First-principles data

amorphous InGaZnO4 (cooled at 3 K/ps), In atom (with a share of the trapped electrons; neighbours O at 2.09, 2.22, 2.32 and 2.33 Å; nearest metal Zn at 2.49 Å; 3.37 Å from the defect) at interstitial H (charge -1; as a hydroxyl; nearest metals Ga at 2.3 Å, Zn at 2.5 Å, Zn at 2.6 Å, In at 3.0 Å and Zn at 3.1 Å) | HSE06 ΔSCF on r2SCAN geometries (remark: not checked against measurements; a learned potential made the glass; it may ionize in a larger cell; metals trap two of the electrons, and in HSE06 such forms are almost never as stable as charge +1; without the cell's charged background, about 0.2 eV higher per unit of positive charge) | In 3d core-level shift (CLS) from the mean In binding energy in the pristine film -0.64 eV